GGA-PBEsol run on CGaTa₂ MAX phase in P6₃/mmc, no. 194, +2.4% strain applied along the [1-100] axis (remark: without LO-TO splitting) finished: highest zone-center phonon = 690 cm⁻¹
rVV10+SOC run on trigonal S₂Se₂SnV in P-3m1, no. 164, keeping the NbSnS₂Se₂ lattice finished: theoretical band gap = 0.0 eV